DFT results

O-precovered Ru(0001) (0.25 ML, hcp sites, 2×2), surface Ru atom (bonded to 9 Ru, and to C of the adsorbate; 1.2 Å below the adsorbate-free surface's top heavy atom) beside reacted ZnMe2 (split into CH3Zn (on Ru) and CH3 (on Ru)), coverage 0.99 per nm² / r2SCAN ΔSCF on r2SCAN+rVV10 geometries (remark: its lab check passed, but had no case like this; other products may be lower) / Ru 3d5/2 BE (vs. EF, one-point calibration to experiment): 279.61 eV / Ru 3d5/2 binding energy shift relative to the substrate peak: -0.38 eV / Ru 3d5/2 initial-state shift vs. the substrate line: -0.34 eV / final-state component of the Ru 3d5/2 CLS (referenced to the substrate line): -0.04 eV